SevenNet-l3i5 (machine-learned potential) predicts that Zn substituting for Ga (site 2 of 2) in Ga3BP4 [P-4m2] (1 in 12) has a substitution energy of 0.3 eV.
r²SCAN+D3(BJ)-ATM predicts that a Hf-for-Sr substitution in SrZrO₃ [Pnma] (1-in-8 replacement) has a substitution energy of 4.3 eV.
r²SCAN+rVV10 predicts that a Pt-for-Co substitution in SrCoRuGe₂ [I-4m2] (1-in-5 replacement) has a substitution energy of -1.6 eV.
PET-MAD-S 1.6 (machine-learned potential) predicts that a Sn-for-Bi substitution in BaCuBi [P6₃/mmc] (1-in-8 replacement) has a substitution energy of 0.7 eV.